Calculated properties

Calculations on rhombohedral Y8GeP3Te4 (R-3m) with r²SCAN+rVV10 yield a mean Bader charge (Y) of 1.75 e, a mean Bader charge (Ge) of -2.16 e, a mean Bader charge (P) of -2.05 e and a mean Bader charge (Te) of -1.41 e.